DFT results

Formula & Method & Interfacial work of separation [J m⁻²] & Closest atomic contact across the interface [Å] & Interface dipole barrier [eV] \\
\hline
F-43m AlAs(110) on P63/m Si3N4(10-10) & r²SCAN+rVV10 & 1.86 & 1.85 & -1.18 \\